We ran SOGGA on ZnHgAs4 (space group F222) and found that its near-Fermi-level density of states (DOS, window half-width ≈ 0.4 eV) is 0.134 states/eV per atom.